{"compound": "AlLaGeO₅", "space_group": "C2/c", "method": "OFR2", "hole effective mass m_h* harmonically averaged over directions [mₑ]": 2.596}
{"compound": "NbZr₂Hf₂N₅", "space_group": "I4mm", "system": "(110) surface, 4.5 Å thick film", "method": "r2SCAN+SOC", "average DOS within approximately ±0.2 eV of the Fermi level [states/eV per atom]": 0.449}
{"compound": "PtMg₄Si₂", "space_group": "R3̄m", "system": "(112̄0) surface, 4.4 Å thick film", "method": "optB88-vdW", "average DOS within approximately ±0.2 eV of the Fermi level [states/eV per atom]": 0.411}
{"compound": "Sn₂Ta", "space_group": "Fddd", "system": "(010) surface, 7.3 Å thick film", "method": "LDA", "work function Φ [eV]": 4.17}
{"compound": "ZnCa₂NAs", "space_group": "P4/mmm", "method": "HSE", "average DOS within approximately ±0.4 eV of the Fermi level [states/eV per atom]": 0.054}
{"compound": "Cd2SnBr6", "space_group": "C2/m", "system": "sheet, 1 layer", "method": "PET-MAD-S 1.6+D3(BJ) (machine-learned potential)", "cleavage energy E_cl [J/m²]": 0.21}
{"compound": "Sb₂SeTe₂", "space_group": "P1̄", "method": "MACE-MPA-0+D3(BJ) (machine-learned potential)", "lowest zone-centre optic mode frequency (negative when imaginary) [1/cm]": 37.57}
{"compound": "Li₅PS", "space_group": "P4/mmm", "system": "substitutional Ge impurity at the P site (Ge_P), 1 in every 8 substituted", "method": "r²SCAN", "remark": "doubtful", "net spin magnetic moment per cell [μ_B]": 0.259, "largest local magnetic moment (spin contribution) [μ_B]": 0.064}